Calculations on the gas-phase complex formed between RuOF4 and H2O prior to the addition step that gives Ru(OH)2F4 (calculated as a singlet) with r2SCAN-D4//ωB97X-D3(BJ) (ωB97X-V for some structures) (remark: not checked against measurements) yield an enthalpy at 298 K relative to the separated reactants of -52.1 kJ/mol.
With r2SCAN-D4//ωB97X-D3(BJ), we obtain for the product complex of the gas-phase reaction Hf(CH3O)(MeCp)2(CH3) + HOSiH2OSiH2OH → Hf(OSiH2OSiH2OH)(MeCp)2(CH3) + CH3OH (singlet; second reactant: a molecular model of a pair of neighbouring silanols; surface modeled: silica) (remark: not checked against measurements) an enthalpy at 298 K relative to the separated reactants of -80.5 kJ/mol.